1. Tl₂B₂Se₇ (space group C2/c): r²SCAN+rVV10 (remark: without LO-TO splitting) highest phonon wavenumber at q = 0 (without LO–TO splitting) 657 cm⁻¹
2. CoH₁₀P₄O₁₆ (space group P1̄): r²SCAN+U+rVV10 (remark: without LO-TO splitting) highest phonon wavenumber at q = 0 (without LO–TO splitting) 3448 cm⁻¹
3. Al₂BaSe₄ (space group Cccm): r²SCAN+rVV10 (remark: without LO-TO splitting) highest phonon wavenumber at q = 0 (without LO–TO splitting) 437 cm⁻¹
4. sodium zinc pyrophosphate (Na₂ZnP₂O₇) (space group P4₂/mnm): DFT-r2SCAN (remark: has imaginary modes; without LO-TO splitting) highest phonon wavenumber at q = 0 (without LO–TO splitting) 1241 cm⁻¹
5. Rb2Pb(SeO4)2 (space group R-3m): DFT-r2SCAN (remark: has imaginary modes; without LO-TO splitting) highest phonon wavenumber at q = 0 (without LO–TO splitting) 905 cm⁻¹
6. Gd2W3O12 (space group Pbcn): DFT-r2SCAN (remark: without LO-TO splitting) highest phonon wavenumber at q = 0 (without LO–TO splitting) 1013 cm⁻¹
7. V₂FeSe₄ (space group Cm): DFT-r2SCAN (remark: without LO-TO splitting) highest phonon wavenumber at q = 0 (without LO–TO splitting) 288 cm⁻¹
8. Mn₂BaSb₂ (space group I4/mmm): r²SCAN+rVV10 (remark: without LO-TO splitting) highest phonon wavenumber at q = 0 (without LO–TO splitting) 209 cm⁻¹
9. BaSb (space group P6̄m2): r²SCAN+rVV10 (remark: without LO-TO splitting) highest phonon wavenumber at q = 0 (without LO–TO splitting) 123 cm⁻¹
10. Fe₄DyBaO₇ (space group P1): r²SCAN+U (remark: without LO-TO splitting) highest phonon wavenumber at q = 0 (without LO–TO splitting) 631 cm⁻¹
11. DyRbO₂ (space group R3̄m): DFT-r2SCAN (remark: without LO-TO splitting) highest phonon wavenumber at q = 0 (without LO–TO splitting) 482 cm⁻¹
12. TaHfScO₆ (space group P4₂nm): DFT-r2SCAN (remark: without LO-TO splitting) highest phonon wavenumber at q = 0 (without LO–TO splitting) 836 cm⁻¹